GeTe2 (P21/c) / r2SCAN+D4 / net magnetization: 0.00 μB per atom
ordered Ge0.5Si2.5N4 (Pm) / DFT (r2SCAN) / net magnetization: 0.00 μB per atom